DFT results

DFT (r2SCAN) run on Cu2CdO4 (I4_1/a) (remark: without LO-TO splitting) finished: highest zone-center phonon = 697 cm⁻¹
r2SCAN+rVV10 run on BiScS3 (P21/m) (remark: without LO-TO splitting) finished: highest zone-center phonon = 349 cm⁻¹